With transition-state theory on optB88-vdW//r2SCAN+rVV10, we obtain for the reaction O-H* + MoF6 → O-MoF5* + HF (with that O pulled off the surface) on amorphous HfO2 with 6.7 OH per nm² (1.19 nm² cell, gas at 10 Pa) (remark: r2SCAN+rVV10 missed its lab check on sticking probabilities; a higher saddle may lie on the way; a lower path may exist; includes a rearrangement of the surface; one patch of a glass that a learned potential made; other bonds change too; with estimated vibrations) a log₁₀ of the net reaction rate per surface site (s⁻¹) at 150 °C, side reactions ignored of 1.9, a log₁₀ of the net reaction rate per surface site (s⁻¹) at 250 °C, side reactions ignored of 3.7, a log₁₀ of the net reaction rate per surface site (s⁻¹) at 350 °C, side reactions ignored of 4.1 and a log₁₀ of the net reaction rate per surface site (s⁻¹) at 450 °C, side reactions ignored of 4.1. Calculations on one H sitting in an O vacancy of amorphous In-Zn oxide having In:Zn = 1:3 (average over sites) with HSE06 (remark: a learned potential made the glass; not checked against measurements; leaves out levels buried in the valence band, so may be too shallow; some of its traps are shallow in r2SCAN, and may ionise in a larger cell) yield an ε_def − E_CBM (occupied Kohn-Sham level), q = -1 of -0.56 eV. With RPBE on r2SCAN geometries, we obtain for Sn on W's site at the top of the slip by 1/2[11-1] on (112) in W [Im-3m] (remark: not checked against measurements) a segregation energy at the site closest to the fault plane (negative = bound) of -1.066 eV. Calculations on a neutral Mo vacancy in Mo2C [Pbcn] (rich limits set by the pure elements or spontaneous vacancies, ignoring other compounds) with r2SCAN (remark: not checked against measurements) yield an E_f (Mo-rich) of 2.52 eV and an E_f (C-rich) of 2.27 eV. With LDA, we obtain for monoclinic (P21/c) Hf0.5Zr0.5O2 with Ho on 6.25% of the cation sites and compensating vacancies on 1.56% of the O sites (stress-free, one quasi-random Hf15Zr15Ho2O63 cell) (remark: not checked against measurements) a mean optical dielectric constant of 5.05. Calculations on a Ga atom (bonded to 5 O; 3.90 Å from the defect) at an O vacancy (charge 0; the missing O was bonded to 3 Ga; nearest metals Ga at 1.1 Å, Ga at 1.7 Å, Ga at 2.6 Å, Ga at 3.1 Å and Ga at 3.5 Å) in a-Ga2O3 with r2SCAN (remark: such values missed their lab check; a learned potential made the glass) yield a C_Q(⁷¹Ga) of 10.9 MHz and an asymmetry parameter of the nuclear quadrupole interaction of 0.45. Calculations on the reaction Mo(NH3)* → Mo* + NH3* on Mo/N-terminated β-Mo2N(001) with r2SCAN+rVV10//rev-vdW-DF2 (remark: the same calculation in rev-vdW-DF2 missed its lab check) yield a reaction barrier measured from the adsorbed reactant of 0.75 eV. With rev-vdW-DF2, we obtain for the dissociation of adsorbed CH3CH2CH2C into adsorbed CH3CH2CHC and H on Ni(111) a C–H distance in the transition state, breaking bond of 1.56 Å, a rigid-slab imaginary frequency at the first-order saddle point, given as a positive number of 944 cm-1, a net adsorbate charge at the transition state from Bader analysis of -0.39 e and a ZPE correction to the forward barrier of -0.15 eV. Calculations on an unsaturated bond on a Si atom bonded to three other Si atoms, close to the interface of Al2O3 on Si(001) (0.9 Å into the Si from interface 1, the upper (001) face of Si against Al2O3, total charge 0, reaction: Si-H → bare Si + H in a nearby bond) with HSE06 + transition-state theory with a kT/h prefactor (remark: one path at one site in one model; the atom ends bonded to another, not bare; the products have a lower arrangement; this method missed its lab check) yield a decadic logarithm of the ZPVE-corrected rate constant of the reverse reaction in s⁻¹ at 125 °C of 7.4 and a decadic logarithm of the ZPVE-corrected rate constant of the reverse reaction in s⁻¹ at 400 °C of 9.9. With r2SCAN-D4//ωB97X-D3(BJ), we obtain for gaseous H2SO4 (name: sulfuric acid) an adiabatic ionization energy (AIE) of 11.00 eV. Calculations on the reaction Mg(CH3CN)* + CH3CN(g) → Mg(CH3CN)2* at a top Mg atom (originally bonded to 5 Cl) on MgCl2 surface with (10-14) orientation (1.56 nm² slab cell) with ωB97M-V//r2SCAN+rVV10 (remark: not checked against measurements; a state may be metastable) yield a reaction energy of the ligand's uptake of -0.65 eV. With PBEsol, we obtain for the A-type step on the (111) surface of cubic Ir [Fm-3m, #225] (one atomic layer in height, derived from (335) without reconstruction, steps separated by terraces of width 8.6 Å) a reduction in step energy per period due to relaxation of 149 meV, an excess broken bonds over the flat terrace per repeat unit of the step edge (bond length ≤ 3.25 Å) of 2, a step-edge repeat length of 2.71 Å and a h_step of 2.21 Å.